Ge substituting for Al in Sr2FeAlO6 (P4/mmm) (1 in 4) was studied in r²SCAN+rVV10 (remark: doubtful), where its mean density of states in a window of roughly ±0.4 eV centred on E_F equals 0.234 states/eV per atom, its spin polarisation of the electronic states near the Fermi level equals -14.92 % and its total spin moment m_s of the cell equals 14.46 μ_B.
A Ta-on-Mo substitution in W3Mo (C2/m) (sublattice concentration 1/8) was studied in r²SCAN, where its mean density of states in a window of roughly ±0.4 eV centred on E_F equals 0.451 states/eV per atom.
A thin (001)-oriented layer of Ni2AuCu8 (thickness: approx. 11 Å, indexing: ordered cell, substitution: Pt for outermost Cu) was studied in OFR2, where its workfunction equals 4.86 eV.
A neutral In monovacancy (site 1 of 3) in In5Sn2 (C2/m) (supercell size: 28 atoms) was studied in GGA-PBEsol, where its mean density of states in a window of roughly ±0.4 eV centred on E_F equals 0.468 states/eV per atom.
The (001) surface plane of BiAlO3 (Pcca) (4.9 Å thick) was studied in GGA-PBEsol, where its conduction band minimum below the vacuum level equals 2.67 eV.
Within DD-RSH-CAM, a neutral native Al interstitial in CdAl2S3Se (P1) (supercell size: 35 atoms) is found to have a theoretical width of the largest electronic gap close to E_F of 1.244 eV, a theoretical gap between the highest occupied and lowest unoccupied levels of 1.235 eV, a total spin moment m_s of the cell of 1 μ_B and a highest spin moment of any atom of 0.232 μ_B.
A Sc-on-Mo substitution (next to 5 Se and 1 Te) in NbMo3Se7Te (P1) (sublattice concentration 1/6) was studied in rev-vdW-DF2, where its mean density of states in a window of roughly ±0.4 eV centred on E_F equals 0.601 states/eV per atom.
Within HSE, Hf2Te3 (P21/m) (remark: doubtful: it includes the strain energy of another functional's geometry) is found to have a formation energy of -0.92 eV/atom.
Within r²SCAN, a Re-on-Cu substitution (site 1 of 2) in kesterite Cu2ZnSnSe4 (I-4) (sublattice concentration 1/10) is found to have a theoretical gap between the highest occupied and lowest unoccupied levels of 0.000 eV.
Within EAM (force field), MgPd5Ag4 (P4/mmm) (remark: doubtful: it relaxed to a cell whose proportions differ from the given one's by over 8%) is found to have a volume of 16.5 Å³/atom.
Within PET-OMAD-S (machine-learned potential), AgGaSTe (I212121) is found to have a formation energy of -0.34 eV/atom.
The (11-20) surface plane of Sn3Ge4C (P3m1) (10.1 Å thick) was studied in r²SCAN, where its mean density of states in a window of roughly ±0.2 eV centred on E_F equals 0.272 states/eV per atom.